Relaxed structures from a DFT study of interstitial Cu at the Al core of the 30° Shockley partial in AlSb (F-43m)

They can include metastable forms and reference structures, such as a clean host or a free molecule. Learned potentials proposed many of the starting structures, and made any amorphous part.

The defect in the dipole's cell (Al288CuSb288, charge +1), relaxed in r2SCAN:
577
Lattice="23.3494 -21.4254 1.0394 22.1577 21.4254 -0.9375 0 0 17.4789" pbc="T T T"
Sb 13.611 10.245 -0.4
Al 16.155 11.122 -0.263
Al 31.29 11.145 -0.327
Sb 18.729 6.68 -0.211
Sb 26.306 6.671 -0.178
Al 21.257 7.561 -0.175
Al 28.817 7.563 -0.24
Sb 21.229 10.235 -0.19
Sb 28.787 10.232 -0.242
Al 23.752 11.123 -0.185
Sb 16.186 13.803 -0.237
Al 18.725 14.688 -0.158
Al 26.271 14.691 -0.179
Sb 23.871 3.105 -0.089
Al 18.799 4.009 -0.138
Al 26.382 4 -0.116
Sb 23.754 13.798 -0.146
Sb 18.796 17.364 -0.067
Sb 26.298 17.366 -0.096
Al 24.005 0.434 0.042
Al 16.576 0.456 0.047
Al 21.332 18.28 -0.038
Sb 14.12 -0.488 0.136
Al 14.144 -3.169 0.299
Al 29.28 -3.116 0.257
Sb 31.912 -7.563 0.422
Sb 34.462 -3.915 0.417
Al 11.685 -6.865 0.498
Al 34.443 -6.623 0.526
Sb 11.713 -4.236 0.507
Sb 9.135 -7.627 0.644
Al 6.642 -3.147 0.773
Al 37.026 -3.101 0.9
Sb 6.696 -0.455 0.932
Al 4.247 0.487 1.044
Sb 44.902 -0.463 1.164
Al 42.402 0.438 1.229
Sb 37.243 -0.441 1.34
Sb 4.604 3.143 1.319
Al 7.174 4.012 1.394
Sb 7.235 6.691 1.495
Al 37.565 4.09 1.552
Sb 37.619 6.746 1.649
Sb 35.019 3.317 1.665
Al 9.787 7.545 1.702
Sb 12.439 3.073 1.825
Al 32.576 7.626 1.814
Sb 32.567 10.284 1.835
Al 12.343 11.163 1.761
Sb 14.91 6.679 1.868
Sb 30.086 6.69 1.939
Sb 17.43 10.24 1.935
Sb 10.437 -0.669 1.996
Al 14.967 4.003 1.952
Al 30.15 4.019 2.005
Sb 22.524 6.67 2.017
Al 17.447 7.564 1.96
Al 25.042 7.559 2.007
Sb 25.01 10.231 1.996
Al 19.963 11.124 1.993
Al 27.526 11.119 1.951
Sb 19.979 13.801 2.031
Sb 27.52 13.789 1.987
Al 22.506 14.696 2.049
Sb 20.076 3.112 2.069
Sb 27.653 3.109 2.072
Al 22.596 3.998 2.082
Sb 22.56 17.373 2.141
Al 25.083 18.282 2.116
Sb 25.309 -0.459 2.22
Sb 32.812 -0.42 2.179
Al 20.242 0.445 2.245
Al 27.818 0.438 2.181
Sb 17.735 -0.451 2.292
Al 12.822 0.447 2.253
Sb 20.371 -18.303 2.4
Al 22.904 -17.39 2.364
Sb 22.986 -14.715 2.439
Al 22.995 -6.687 2.449
Sb 22.934 -4.014 2.376
Al 17.881 -3.122 2.404
Al 25.456 -3.129 2.382
Al 17.972 -13.797 2.492
Al 25.517 -13.822 2.451
Sb 17.977 -11.13 2.529
Sb 25.547 -11.144 2.482
Al 28.081 -10.257 2.53
Al 20.496 -10.246 2.481
Sb 20.474 -7.574 2.465
Sb 28.08 -7.576 2.502
Al 15.422 -6.704 2.549
Sb 15.379 -4.03 2.499
Sb 30.583 -3.997 2.483
Al 33.117 -3.074 2.546
Al 35.157 0.763 2.53
Al 30.615 -6.682 2.582
Al 10.4 -3.282 2.619
Sb 33.164 -11.183 2.691
Al 12.935 -10.283 2.671
Sb 12.922 -7.622 2.709
Sb 35.717 -7.564 2.741
Al 7.871 -6.751 2.841
Sb 7.885 -4.088 2.905
Al 38.269 -6.719 2.979
Al 8.162 0.459 3.001
Sb 38.331 -4.039 3.065
Al 40.896 -3.165 3.168
Sb 3.08 -0.461 3.237
Al 0.588 0.456 3.3
Sb 41.17 -0.496 3.398
Al 38.664 0.333 3.503
Sb 8.498 3.084 3.562
Sb 38.733 3.049 3.723
Al 11.076 3.91 3.943
Sb 11.072 6.613 3.917
Al 36.366 7.619 3.852
Cu 36.005 2.625 3.969
Al 33.867 4.173 4.02
Sb 33.835 6.808 3.998
Al 13.608 7.548 4.03
Sb 13.611 10.243 3.972
Al 31.303 11.15 4.035
Al 28.822 7.577 4.128
Sb 28.793 10.246 4.126
Al 16.152 11.126 4.11
Sb 16.176 13.81 4.141
Sb 16.255 3.111 4.178
Sb 31.426 3.117 4.176
Al 18.791 3.998 4.235
Al 26.38 4.001 4.248
Sb 18.723 6.672 4.16
Sb 26.314 6.674 4.189
Al 21.253 7.558 4.195
Sb 21.23 10.233 4.179
Al 23.754 11.125 4.185
Sb 23.766 13.803 4.221
Al 18.716 14.687 4.22
Al 26.286 14.698 4.189
Al 31.506 0.431 4.337
Sb 23.873 3.107 4.275
Sb 18.776 17.364 4.321
Sb 26.341 17.378 4.27
Al 21.31 18.276 4.339
Sb 21.542 -0.455 4.418
Sb 29.02 -0.463 4.412
Al 16.41 0.449 4.445
Al 24.045 0.438 4.397
Sb 24.158 -18.292 4.535
Al 19.129 -17.388 4.604
Al 26.697 -17.384 4.551
Sb 26.776 -14.709 4.639
Al 21.727 -13.827 4.632
Sb 24.26 -7.582 4.643
Sb 19.154 -4.019 4.585
Sb 26.736 -4.023 4.59
Al 21.665 -3.125 4.552
Al 29.263 -3.126 4.632
Sb 13.881 -0.469 4.563
Sb 19.195 -14.715 4.67
Al 29.317 -13.825 4.709
Sb 21.745 -11.149 4.664
Sb 29.357 -11.142 4.729
Al 16.722 -10.252 4.727
Al 24.273 -10.258 4.663
Sb 16.699 -7.584 4.718
Al 19.212 -6.69 4.652
Al 26.79 -6.698 4.672
Al 14.101 -3.138 4.673
Sb 14.214 -11.155 4.823
Al 31.898 -10.258 4.85
Sb 31.916 -7.561 4.792
Sb 34.492 -3.929 4.788
Al 11.626 -6.692 4.876
Al 34.453 -6.635 4.894
Sb 11.592 -3.996 4.891
Sb 9.128 -7.61 5.01
Al 6.708 -3.154 5.136
Sb 6.975 -0.471 5.241
Al 37.076 -3.16 5.268
Al 35.172 0.712 5.34
Al 4.446 0.455 5.375
Sb 44.824 -0.466 5.562
Al 42.326 0.435 5.641
Sb 37.457 -0.539 5.729
Sb 4.634 3.128 5.677
Al 7.192 4.003 5.743
Sb 7.245 6.685 5.851
Al 37.569 4.087 5.979
Sb 37.619 6.743 6.016
Al 9.793 7.545 6.064
Al 12.343 11.164 6.133
Sb 12.398 3.047 6.218
Sb 14.897 6.661 6.243
Al 32.566 7.641 6.197
Sb 32.563 10.296 6.209
Sb 35.062 3.26 6.295
Al 14.945 3.977 6.331
Al 30.136 4.025 6.339
Sb 30.08 6.695 6.308
Al 17.438 7.552 6.33
Sb 17.427 10.231 6.303
Al 27.525 11.114 6.323
Sb 20.082 3.112 6.435
Sb 27.641 3.11 6.437
Sb 22.527 6.67 6.385
Al 25.044 7.557 6.373
Sb 25.01 10.229 6.365
Al 19.961 11.117 6.361
Sb 19.983 13.794 6.398
Sb 27.514 13.783 6.362
Al 22.509 14.694 6.414
Sb 32.959 -0.39 6.451
Al 22.601 3.998 6.45
Sb 22.569 17.371 6.499
Al 25.092 18.287 6.47
Sb 17.764 -0.456 6.594
Sb 25.276 -0.463 6.613
Al 20.264 0.445 6.577
Al 27.774 0.438 6.586
Al 22.896 -17.389 6.723
Sb 20.362 -18.306 6.764
Sb 22.98 -14.714 6.81
Al 25.511 -13.815 6.822
Sb 20.47 -7.575 6.841
Al 22.991 -6.69 6.822
Sb 15.382 -4.036 6.839
Sb 22.929 -4.017 6.752
Sb 30.598 -3.983 6.848
Al 17.883 -3.127 6.758
Al 25.45 -3.132 6.756
Al 12.668 0.429 6.806
Al 17.973 -13.8 6.878
Sb 17.975 -11.132 6.907
Sb 25.546 -11.138 6.851
Al 28.082 -10.251 6.903
Al 20.494 -10.248 6.856
Sb 28.085 -7.57 6.871
Al 15.428 -6.708 6.903
Al 33.136 -3.053 6.892
Al 12.934 -10.286 7.007
Sb 12.925 -7.627 7.003
Al 30.622 -6.672 6.951
Sb 33.166 -11.184 7.058
Sb 35.714 -7.564 7.119
Al 7.866 -6.762 7.22
Al 10.374 -3.277 7.194
Sb 7.864 -4.103 7.312
Al 38.264 -6.722 7.368
Sb 38.316 -4.043 7.481
Sb 3.126 -0.454 7.529
Al 40.872 -3.15 7.555
Al 0.628 0.457 7.616
Al 8.003 0.487 7.556
Sb 10.371 -0.66 7.81
Sb 41.066 -0.471 7.824
Al 38.563 0.452 7.972
Sb 8.46 3.115 7.953
Sb 38.787 3.129 8.122
Al 36.369 7.628 8.228
Al 11.054 3.925 8.325
Sb 11.063 6.624 8.29
Sb 13.612 10.244 8.342
Sb 33.84 6.795 8.366
Al 13.604 7.55 8.4
Al 31.288 11.146 8.407
Sb 16.276 3.112 8.545
Sb 31.348 3.135 8.544
Al 33.77 4.154 8.484
Sb 18.729 6.68 8.529
Al 28.815 7.563 8.505
Sb 21.229 10.234 8.55
Sb 28.786 10.232 8.498
Al 16.156 11.118 8.48
Sb 16.188 13.798 8.511
Al 31.621 0.475 8.626
Sb 23.87 3.104 8.647
Al 18.8 4.009 8.6
Al 26.381 3.999 8.62
Sb 26.305 6.67 8.561
Al 21.258 7.56 8.564
Al 23.752 11.122 8.554
Sb 23.755 13.797 8.593
Al 18.726 14.689 8.585
Al 26.271 14.69 8.559
Sb 26.299 17.365 8.642
Sb 29.111 -0.448 8.744
Sb 18.796 17.366 8.678
Al 21.333 18.278 8.703
Sb 21.494 -0.454 8.799
Al 24.004 0.433 8.781
Al 16.577 0.456 8.788
Sb 24.163 -18.29 8.89
Al 26.703 -17.387 8.903
Al 21.651 -3.124 8.923
Sb 14.121 -0.488 8.876
Al 19.143 -17.393 8.976
Sb 19.21 -14.716 9.045
Sb 26.78 -14.712 8.998
Al 21.73 -13.819 9.005
Sb 21.754 -11.143 9.035
Al 24.279 -10.252 9.034
Sb 24.268 -7.577 9.012
Al 19.199 -6.686 9.024
Al 26.797 -6.69 9.04
Sb 19.137 -4.013 8.957
Sb 26.746 -4.014 8.957
Al 14.144 -3.168 9.038
Al 29.274 -3.117 8.997
Al 29.324 -13.836 9.071
Sb 29.358 -11.15 9.096
Al 16.709 -10.247 9.1
Sb 16.683 -7.577 9.091
Sb 14.192 -11.13 9.194
Al 31.898 -10.26 9.218
Sb 31.912 -7.563 9.163
Al 11.685 -6.864 9.237
Sb 11.713 -4.235 9.247
Sb 34.468 -3.913 9.16
Al 34.445 -6.621 9.265
Sb 9.135 -7.626 9.379
Al 6.643 -3.146 9.51
Al 37.029 -3.078 9.652
Sb 6.698 -0.455 9.67
Al 4.249 0.487 9.782
Sb 44.904 -0.466 9.905
Al 42.406 0.443 9.973
Sb 37.193 -0.414 10.107
Sb 4.603 3.144 10.055
Al 7.173 4.013 10.132
Sb 7.235 6.692 10.233
Al 37.583 4.085 10.339
Sb 37.621 6.744 10.391
Al 9.787 7.546 10.441
Al 12.343 11.167 10.501
Sb 12.438 3.073 10.565
Sb 35.079 3.258 10.566
Sb 14.91 6.679 10.609
Al 32.565 7.653 10.563
Sb 32.561 10.305 10.576
Sb 10.437 -0.668 10.736
Al 14.967 4.003 10.692
Sb 30.084 6.687 10.681
Al 17.448 7.562 10.701
Al 25.042 7.558 10.747
Sb 17.431 10.238 10.677
Sb 25.01 10.23 10.735
Al 19.964 11.124 10.733
Al 27.526 11.119 10.691
Sb 27.52 13.789 10.726
Sb 20.076 3.112 10.808
Sb 27.637 3.107 10.814
Al 22.596 3.997 10.82
Al 30.131 4.012 10.761
Sb 22.524 6.669 10.757
Sb 19.981 13.8 10.772
Al 22.507 14.695 10.789
Sb 32.743 -0.456 10.869
Al 27.819 0.436 10.923
Sb 22.563 17.371 10.881
Al 25.085 18.282 10.855
Sb 25.31 -0.46 10.96
Sb 17.737 -0.45 11.033
Al 12.823 0.448 10.993
Al 20.245 0.445 10.986
Sb 20.398 -18.301 11.132
Al 22.918 -17.39 11.095
Sb 22.933 -4.015 11.115
Al 17.882 -3.122 11.143
Al 25.454 -3.13 11.122
Sb 22.99 -14.715 11.178
Al 17.974 -13.8 11.243
Al 25.518 -13.823 11.19
Sb 25.546 -11.146 11.221
Al 20.496 -10.245 11.222
Sb 20.473 -7.573 11.204
Sb 28.073 -7.583 11.24
Al 22.994 -6.687 11.188
Sb 15.38 -4.028 11.238
Sb 30.566 -4.013 11.222
Sb 17.978 -11.131 11.27
Al 28.079 -10.261 11.27
Al 15.423 -6.702 11.288
Al 30.606 -6.692 11.322
Al 33.092 -3.084 11.275
Sb 33.164 -11.182 11.43
Al 12.934 -10.28 11.413
Sb 12.923 -7.62 11.448
Al 10.4 -3.281 11.358
Al 35.056 0.711 11.359
Sb 35.717 -7.559 11.482
Al 7.87 -6.749 11.577
Sb 7.885 -4.087 11.643
Al 38.267 -6.71 11.72
Al 8.162 0.459 11.74
Sb 38.33 -4.03 11.81
Al 40.891 -3.15 11.908
Sb 3.084 -0.461 11.975
Al 0.593 0.457 12.037
Sb 41.155 -0.479 12.135
Al 38.66 0.396 12.236
Sb 8.496 3.085 12.302
Sb 38.8 3.1 12.474
Al 36.364 7.62 12.594
Al 11.075 3.911 12.682
Al 33.857 4.192 12.745
Sb 11.072 6.614 12.656
Sb 33.825 6.83 12.735
Sb 13.61 10.246 12.712
Al 13.607 7.55 12.769
Al 16.151 11.129 12.849
Al 31.296 11.163 12.776
Sb 16.256 3.111 12.918
Sb 31.421 3.11 12.916
Sb 18.724 6.671 12.9
Sb 26.312 6.673 12.929
Al 21.253 7.557 12.935
Al 28.821 7.576 12.869
Sb 21.231 10.232 12.919
Sb 28.792 10.246 12.866
Al 23.755 11.125 12.925
Sb 16.176 13.812 12.878
Al 26.287 14.699 12.929
Sb 23.867 3.105 13.016
Al 18.792 3.998 12.975
Al 26.371 4 12.99
Sb 23.767 13.802 12.961
Al 18.716 14.692 12.958
Sb 26.342 17.378 13.01
Al 24.052 0.437 13.141
Al 31.519 0.414 13.078
Sb 18.776 17.369 13.056
Al 21.311 18.277 13.077
Sb 21.547 -0.455 13.159
Sb 29.024 -0.462 13.155
Al 16.411 0.449 13.185
Sb 24.163 -18.29 13.273
Al 19.145 -17.397 13.332
Al 26.7 -17.384 13.29
Sb 19.155 -4.017 13.324
Sb 26.733 -4.024 13.33
Al 21.666 -3.125 13.292
Sb 13.881 -0.468 13.302
Sb 19.214 -14.718 13.408
Sb 26.778 -14.708 13.378
Al 21.733 -13.82 13.371
Al 29.318 -13.824 13.448
Sb 21.751 -11.143 13.404
Al 24.276 -10.254 13.402
Sb 24.26 -7.579 13.382
Al 19.213 -6.688 13.391
Al 26.789 -6.698 13.411
Al 14.101 -3.137 13.412
Al 29.257 -3.125 13.372
Sb 29.358 -11.141 13.468
Al 16.722 -10.249 13.466
Sb 16.7 -7.581 13.457
Sb 31.917 -7.559 13.531
Sb 34.486 -3.911 13.522
Sb 14.215 -11.153 13.563
Al 31.899 -10.255 13.589
Al 11.626 -6.69 13.615
Al 34.452 -6.619 13.631
Sb 11.592 -3.994 13.631
Sb 9.126 -7.6 13.75
Al 6.709 -3.154 13.876
Al 37.069 -3.108 13.995
Sb 6.975 -0.471 13.981
Al 35.117 0.71 13.975
Al 4.446 0.456 14.115
Sb 44.827 -0.465 14.297
Sb 37.434 -0.478 14.446
Al 42.334 0.447 14.37
Sb 4.631 3.129 14.42
Al 7.19 4.004 14.484
Sb 7.245 6.686 14.592
Al 37.608 4.094 14.674
Sb 37.631 6.751 14.754
Al 9.793 7.546 14.804
Sb 35.121 3.236 14.857
Al 32.56 7.663 14.929
Sb 32.559 10.313 14.948
Al 12.343 11.17 14.871
Sb 12.397 3.047 14.957
Sb 14.897 6.661 14.982
Sb 30.081 6.69 15.046
Sb 17.427 10.232 15.041
Al 14.944 3.978 15.07
Al 30.125 4.015 15.069
Sb 22.526 6.67 15.126
Al 17.437 7.553 15.069
Al 25.044 7.557 15.114
Sb 25.01 10.229 15.105
Al 19.961 11.118 15.1
Al 27.525 11.115 15.063
Sb 19.983 13.795 15.134
Sb 27.514 13.784 15.103
Sb 32.968 -0.393 15.219
Sb 20.082 3.112 15.177
Sb 27.632 3.107 15.178
Al 22.6 3.998 15.192
Al 22.51 14.695 15.153
Sb 22.569 17.372 15.238
Al 25.092 18.287 15.21
Sb 17.765 -0.456 15.333
Al 20.265 0.445 15.317
Al 27.791 0.436 15.335
Sb 25.289 -0.461 15.359
Sb 20.386 -18.298 15.502
Al 22.909 -17.387 15.467
Sb 22.986 -14.712 15.549
Sb 22.931 -4.015 15.493
Al 17.884 -3.126 15.497
Al 25.452 -3.131 15.497
Al 12.667 0.429 15.545
Al 17.982 -13.795 15.605
Al 25.514 -13.813 15.561
Sb 17.98 -11.127 15.644
Sb 25.547 -11.137 15.591
Al 28.082 -10.252 15.642
Al 20.498 -10.243 15.594
Sb 20.472 -7.572 15.581
Sb 28.084 -7.572 15.61
Al 15.429 -6.707 15.642
Al 22.993 -6.688 15.562
Sb 15.383 -4.035 15.579
Sb 30.592 -3.991 15.585
Al 33.123 -3.047 15.628
Al 12.934 -10.284 15.745
Sb 12.926 -7.625 15.743
Al 30.619 -6.675 15.689
Sb 33.166 -11.182 15.798
Sb 35.712 -7.557 15.854
Al 10.374 -3.277 15.934
Al 7.865 -6.76 15.963
Al 38.261 -6.709 16.099
Sb 7.863 -4.101 16.053
Sb 38.313 -4.026 16.199
Al 40.872 -3.145 16.289
Sb 3.125 -0.453 16.268
Al 8.002 0.487 16.296
Al 0.627 0.459 16.353
Sb 10.37 -0.66 16.55
Sb 41.076 -0.467 16.551
Al 38.581 0.465 16.675
Sb 8.46 3.115 16.693
Sb 38.794 3.14 16.842
Al 33.775 4.148 16.961
Sb 11.063 6.625 17.029
Al 36.37 7.629 16.955
Al 11.054 3.926 17.064
Sb 33.842 6.791 17.08
Al 13.603 7.551 17.139
Sb 16.276 3.112 17.284
Sb 31.361 3.136 17.267
Al 31.654 0.478 17.383
Sb 21.494 -0.453 17.539
Sb 29.138 -0.445 17.502
Sb 24.16 -18.29 17.64
Al 26.702 -17.387 17.65
Al 19.149 -17.389 17.703
Sb 26.78 -14.712 17.739
Al 21.733 -13.816 17.742
Sb 19.137 -4.013 17.697
Sb 26.751 -4.011 17.698
Al 21.651 -3.123 17.663
Sb 19.214 -14.712 17.778
Al 29.324 -13.836 17.812
Sb 21.756 -11.141 17.774
Sb 29.358 -11.15 17.836
Al 24.281 -10.25 17.774
Al 16.71 -10.246 17.835
Sb 16.683 -7.576 17.83
Sb 24.27 -7.574 17.752
Al 19.2 -6.686 17.763
Al 26.799 -6.688 17.78
Sb 14.193 -11.129 17.932
Al 31.898 -10.26 17.958
